At the SevenNet-0 (machine-learned potential) level, La2ZnGa2 [C2/m, no. 12] shows a bulk modulus K of 49 GPa.

According to vdW-DF-cx, La2Pt6Zn [P-3m1, no. 164] has a theoretical Eg of 0.0 eV.

At the DFT (PBEsol) level, a neutral vacancy on the selenium sublattice (V(Se)) (site 2 of 3) in a sheet of HfSnSSe3 (supercell size: 24 atoms, reference: pure elements) shows a defect formation energy of 0.9 eV.

At the HSE03 level, the R-niobium pentoxide (010) surface (5.7 Å thin film) shows an EA of 3.4 eV. In the lab, Nb2O5 (phase not stated) shows an electron affinity of 4.33 eV.